Calculated properties

We ran BEEF-vdW on GeTeI (space group No. 2) and found that its volume is 41.6 Å³/atom.
We ran DFT-HSE06 on La2Sc3P4As (space group No. 44) (biaxial ε∥ = +0.8%, (010) plane) and found that its computed band gap is 0.00 eV.
When HfPdAgGa (space group F-43m) (on the lattice of HfPdCuGa) is calculated with DFT-PBEsol, the density of states within about 0.2 eV of the Fermi level is 0.331 states/eV per atom, the mean Fermi velocity is 5.584 10⁵ m/s, the Drude plasma energy (mean over directions) is 4.291 eV and the resistivity times mean free path, ρλ (mean over directions) is 15.68 10⁻¹⁶ Ω m².
Experimentally, unstrained MgSe (rock salt, Fm-3m) has a refractive index of 2.44 (at 589 nm). Experimentally, unstrained MgSe (rock-salt, Fm-3m) has an electronic permittivity of 5.95. We ran DFT-PBEsol on rock-salt magnesium selenide (space group No. 225) (biaxial ε∥ = +1.5%, (110) plane) and found that its lowest optical phonon at the zone centre (negative if imaginary) is 161.3 cm⁻¹, its mean electronic relative permittivity is 6.737 and its long-wavelength refractive index (mean over directions) is 2.596.